First-principles data

RPBE//r2SCAN+rVV10 run on F-terminated Si(111) (one F per top Si atom) with 3.5 F per nm² additionally adsorbed, removal of one surface atom as SiF2(g), A = 1.15 nm² per surface cell (remark: not checked against measurements; a rebuilt layer, which a real surface needn't reach; an upper bound) finished: removal energy (at the easiest site found, with any ligands taken from the surface) = 1.50 eV
HSE06//r2SCAN+rVV10 run on bare buckled-dimer Ge(100), p(2×2) cell, following sulfur adsorption to 3.1 × 10¹⁴ cm⁻², removal of one surface atom as GeS(g), A = 1.28 nm² per surface cell (remark: not checked against measurements; a rebuilt layer, which a real surface needn't reach; an upper bound) finished: removal energy (at the easiest site found, with any ligands taken from the surface) = 2.65 eV
rev-vdW-DF2//r2SCAN+rVV10 run on S-covered Rh(111) at a coverage of 4.0 S atoms/nm², starting from the clean surface, removal of one surface atom as Rh(g), A = 0.75 nm² per surface cell (remark: not checked against measurements; an upper bound; r2SCAN+rVV10's magnetism here may be an artefact) finished: removal energy (at the easiest site found, with any ligands taken from the surface) = 7.70 eV
HSE06//r2SCAN+rVV10 run on F-covered GaAs(110) at a coverage of 13.3 F atoms/nm², starting from the clean surface, removal of one surface atom as GaF(g), A = 1.35 nm² per surface cell (remark: not checked against measurements; a rebuilt layer, which a real surface needn't reach; an upper bound) finished: removal energy (at the easiest site found, with any ligands taken from the surface) = 4.45 eV
RPBE//r2SCAN+rVV10 run on initially bare cubic TaN(100), after adsorbing 15.6 H per nm², removal of one surface atom as NH3(g), 0.77 nm² cell (remark: not checked against measurements; a rebuilt layer, which a real surface needn't reach; an upper bound; r2SCAN+rVV10's magnetism here may be an artefact; the slab may be too thin; the starting surface has a lower form) finished: removal energy (at the easiest site found, with any ligands taken from the surface) = 4.35 eV
r2SCAN+rVV10 run on O-covered InP(110) at a coverage of 2.0 O atoms/nm², starting from the clean surface, removal of one surface atom as InO(g), A = 1.47 nm² per surface cell (remark: not checked against measurements; a rebuilt layer, which a real surface needn't reach; an upper bound) finished: removal energy (at the easiest site found, with any ligands taken from the surface) = 7.66 eV
r2SCAN+rVV10 run on GaN(0001), with three F for every four top Ga atoms, after replacing 1.9 N per nm² by 3 F each, removal of one surface atom as GaF3(g), 1.05 nm² cell (remark: not checked against measurements; an upper bound; the polar slab has an unscreened field) finished: removal energy (at the easiest site found, with any ligands taken from the surface) = 4.94 eV
RPBE//r2SCAN+rVV10 run on initially bare monoclinic HfO2(-111), after adsorbing 3.1 HCl per nm², removal of one surface atom as H2O(g), 1.31 nm² cell (remark: not checked against measurements; a rebuilt layer, which a real surface needn't reach; an upper bound) finished: removal energy (at the easiest site found, with any ligands taken from the surface) = 0.78 eV
RPBE//r2SCAN+rVV10 run on HF/α-Al2O3(1-102) adsorption system (8.2 molecules nm⁻², initially clean surface), removal of one surface atom as H2O(g), A = 1.22 nm² per surface cell (remark: not checked against measurements; an upper bound) finished: removal energy (at the easiest site found, with any ligands taken from the surface) = 1.77 eV
r2SCAN+rVV10 run on H-saturated 4H-SiC(000-1) (one H on each topmost C) after 12.2 H/nm² of adsorption, removal of one surface atom as SiH3(g), A = 0.98 nm² per surface cell (remark: not checked against measurements; a rebuilt layer, which a real surface needn't reach; an upper bound; on the hexagonally stacked one of this polytype's two terraces) finished: removal energy (at the easiest site found, with any ligands taken from the surface) = 3.29 eV
rev-vdW-DF2//r2SCAN+rVV10 run on diamond(100)-(2×1), with one H on each dimer atom, after replacing 7.9 H per nm² by Br, removal of one surface atom as CBr(g), 1.01 nm² cell (remark: not checked against measurements; an upper bound) finished: removal energy (at the easiest site found, with any ligands taken from the surface) = 8.95 eV
RPBE//r2SCAN+rVV10 run on initially bare tetragonal SrTiO3(001), TiO2-ended, after adsorbing 7.4 HF per nm², removal of one surface atom as SrF2(g), 1.21 nm² cell (remark: not checked against measurements; a rebuilt layer, which a real surface needn't reach; an upper bound) finished: removal energy (at the easiest site found, with any ligands taken from the surface) = 3.00 eV